Computed values

* gaseous AlMe(CF3), name: methyl(trifluoromethyl)aluminium: ωB97M-V//ωB97X-D3(BJ) Al 3p component of the MO emptied upon vertical ionization 38 %, Al 3s component of the MO emptied upon vertical ionization 31 %, C 2p component of the MO emptied upon vertical ionization 12 %, C 2s component of the MO emptied upon vertical ionization 4 %, fraction of the vertically ionized orbital outside the occupied free-atom shells 7 %, hole-orbital RMS radius (vertical ionisation) 1.8 Å
* wet-etch reaction in which aqueous HF$_2$⁻ breaks the Ge-Ge bond of germanium modeled as a Ge(GeH$_3$)$_2$F-GeH$_3$ cluster, 1 M etchant, 3 more waters treated explicitly, associative channel: ωB97M-V/SMD//B3LYP-D4 (remark: this method missed its lab check) electronic energy ΔE of the prereaction complex referenced to the free reactants -37.7 kJ/mol, electronic energy of the first intermediate (adduct) relative to the separated reactants -31.9 kJ/mol, electronic energy of the second transition state relative to the separated reactants (Ge-F forms, Ge-Ge breaks and H transfer) 69.7 kJ/mol, ΔE$_{elec}$ of INT2 (bond broken, new group on the center) vs. separated reactants 65.8 kJ/mol, relative electronic energy of TS3 (H transfer, separated reactants set to zero) 76.4 kJ/mol, electronic energy change from the isolated reactants to the product complex -48.3 kJ/mol
* one Re atom on free-standing graphene with a divacancy whose 4 rim atoms are replaced by O: r2SCAN+rVV10 (remark: not checked against measurements; the atom falls into the opening, which then holds it; a hop in from further out wasn't calculated; leaving the opening costs more) activation energy for penetration of the sheet from the site where it lands 0.00 eV
* wurtzite GaN co-doped with Mg (8.33% of cation sites) and Si (8.33% of cation sites), film orientation (0001), 0% biaxial strain, Ga$_{40}$Mg$_4$Si$_4$N$_{48}$ simulation cell, one quasi-random structure: LDA (remark: the same calculation in r2SCAN+rVV10 missed its lab check) ε$_∞$ perpendicular to c 5.49, ion-clamped dielectric constant parallel to c 5.67
* amorphous In-Zn mixed oxide with a molar In-to-Zn ratio of 5:1, O atom (bonded to 4 In; 2.99 Å from the defect) at interstitial H (charge +1; as a hydroxyl; nearest metals In at 2.5 Å, In at 2.6 Å, In at 2.7 Å, In at 2.9 Å and In at 3.0 Å): r2SCAN (remark: such values missed their lab check; a learned potential made the glass) ¹⁷O quadrupolar coupling constant C_Q 2.28 MHz, electric-field-gradient (EFG) asymmetry η 0.69
* Σ5 (310)[001] symmetric tilt grain boundary of Cu3Au-type Al$_3$Sc with substitutional Ti on Al sites, 0.95 solutes per nm² of boundary: RPBE (remark: not checked against measurements) segregation energy from the same sort of site in bulk Al$_3$Sc (negative if bound) at the most stable site -1.26 eV
* Cu (111), bare, reaction Hf(OtBu)4 → C16H35HfO4* + H* (by C-H scission; Hf(OtBu)4 = tetrakis(tert-butoxo)hafnium) at a full inhibitor layer of 3-hexyne (bound by hexyne → C6H9* + ½ H2; 2.7 per nm²), less one molecule per cell,, 1.48 nm² surface unit cell, gas-phase pressure of 10 Pa: transition-state theory on rev-vdW-DF2//r2SCAN+rVV10 (remark: not checked against measurements; the inhibitors move aside, over an unknown barrier; with estimated vibrations) Arrhenius activation energy at 250 °C, relative to the adsorbed state 1.67 eV, log10(k/s⁻¹) from the adsorbed state at 250 °C -4.5, log10(k$_{rev}$/s⁻¹) at 250 °C 5.1, log10 of the reaction probability per surface collision at 250 °C -18.1
* tetragonal P42/nmc HfO$_2$ with Yb substituting 12.5% of the cation sites and charge-compensating vacancies on 3.12% of the O sites, no applied stress, one SQS realization with cell contents Hf$_{28}$Yb$_4$O$_{62}$: r2SCAN+rVV10 (remark: the tetragonal cell is distorted, and is tetragonal only on average; the atoms moved further after the cell was relaxed, which leaves some stress; nearer to cubic than to tetragonal) effective CN of Yb 7.6, mean bond length at Yb sites 2.295 Å, effective CN of Hf 6.7, mean bond length at Hf sites 2.133 Å, effective CN of O 3.5, mean bond length at O sites 2.151 Å
* aqueous conversion of [Zn(CH2N5)(H2O)5]⁺ (octahedral, singlet, ligand bound by 1 ring N) to [Zn(CH2N5)(H2O)3]⁺ (tetrahedral, singlet, ligand bound by 1 ring N), balanced by liquid water; ligand, in any protonation state: 5-aminotetrazolate: PBE0-D3(BJ)/SMD//B3LYP-D4 with no outer waters (remark: not checked against measurements) standard Gibbs energy difference (products − reactants) at 25 °C 15.0 kJ/mol
* an isolated pair of neutral Ca and Pb atoms, lowest electronic state found, spin-unrestricted: scalar-relativistic MP2 (remark: unlike r2SCAN's) number of unpaired electrons (n$_α$ − n$_β$) at r = 1 Å 0.00
* bare Co(0001), reaction MoCl5 → MoCl4* + Cl* at a full inhibitor layer of bis(dimethylamino)dimethylsilane (bound by SiMe2(NMe2)2 → SiC6H17N2* + ½ H2; 0.7 per nm²), 1.47 nm² cell: r2SCAN+rVV10 (remark: other bonds change too) transition-state Bader charge of the reacting Co atom 0.06 e, transition-state Bader charge of the reacting Mo atom 1.27 e, transition-state Bader charge of the reacting Cl atom -0.59 e
* a-InGaZnO$_4$ at a low density of 5.53 g/cm³, O atom (bonded to 2 Ga and 1 Zn at 1.78 to 2.01 Å), pristine, quenched model 5: HSE06 on r2SCAN geometries (remark: such values missed their lab check; a learned potential made the glass) ¹⁷O quadrupolar coupling constant C_Q 5.77 MHz